First-principles data

crystal  space group  theory  remark  hole mass mh at the G_0W_0 level (max. over directions) [m_e]
tetragonal BaSr2O2(O2)  #139  G₀W₀@r²SCAN  or more  50
Sr3PbSeS3  P4/nmm  G₀W₀@r²SCAN  or more  50